compound & space group & case & method & remark & result \\
\hline
reaction H₂O₂ + GeF₂(GeH₃)₂ → H₂O + GeF₂(GeH₃)(OGeH₃) in aqueous solution & - & undissociated species, c = 1 mol/L, pure H2O as implicit solvent only & ωB97M-V/C-PCM//B3LYP-D4 & checked against only a few measurements & ΔrG(25 °C) -371.4 kJ mol⁻¹ \\
WSi2 & I4/mmm & C11b structure, in biaxial tension in (100), equal strains in the plane, free along its normal & DFT-PBEsol & - & true stress averaged over the two in-plane directions at ε_biax = 0.8% 4.23 GPa; true stress averaged over the two in-plane directions at ε_biax = 2% 9.96 GPa; true stress averaged over the two in-plane directions at ε_biax = 4% 17.8 GPa; true stress averaged over the two in-plane directions at ε_biax = 6% 23.6 GPa; true stress averaged over the two in-plane directions at ε_biax = 8% 27.8 GPa \\
monoclinic (P21/c) HfO2 with Sc on 6.25% of the cation sites, compensating vacancies on 1.56% of the O sites and uncompensated vacancies on 1.56% of the O sites & - & stress-free, one quasi-random Hf30Sc2O62 cell & r²SCAN+rVV10 & not checked against measurements & VRH bulk modulus 189 GPa; modulus of rigidity (Hill average) 99 GPa \\
wurtzite-type Al₀.₇₅Sc₀.₂₅N with zinc substituted on 4.17% and silicon on 4.17% of the cation sites & - & single-domain, fully relaxed Al₃₂Sc₁₂Si₂Zn₂N₄₈ supercell, one special quasi-random structure & r²SCAN+rVV10 & - & clamped-ion piezoelectric constant e33 -0.53 C/m2; internal-strain term of e33 2.73 C/m2; clamped-ion elastic stiffness C33 394 GPa \\